Computed values

the thermal ALD cycle IrCl3 / purge / HCOOH / purge for Ir on Ir(111) (doses: 10 Pa for 2 s then 100 Pa for 10 s, with 5 s purges) was studied in a mean-field microkinetic model on optB88-vdW//rev-vdW-DF2 (worse than guessing on published processes) (remark: this model missed its lab check; self-limited growth), where its net growth per cycle of iridium at a deposition temperature of 200 °C equals 3.7 atoms/nm².

Within a mean-field microkinetic model on RPBE//rev-vdW-DF2 (worse than guessing on published processes), two-step thermal ALD of IrSi on the Si termination of IrSi(011) (axis convention b < a < c) with the Ir(CH2CHCH2)(CO)3 half-cycle followed by the SiH4 half-cycle (doses: 10 Pa for 2 s then 100 Pa for 10 s, with 5 s purges) (remark: this model missed its lab check; growth from the precursor alone may be false; the model has no sink for the precursor's carbon, so any that stays limits growth; no growth of IrSi; that may be false, as this functional puts deposition too far uphill; not yet steady) is found to have a net growth per cycle of iridium at a deposition temperature of 100 °C of 0.00 atoms/nm² and a net growth per cycle of silicon at a deposition temperature of 100 °C of 0.0091 atoms/nm².